a Si dangling bond (backed by two N and one O) with added H near the interface of SiO2 on Si3N4, 0.7 Å into the amorphous Si3N4 from interface 2 | HSE06 (remark: one site in one model; shallow levels aren't counted; a lower structure may be missing) | stable charge state q for any EF in the a-Si3N4 gap 0.00 e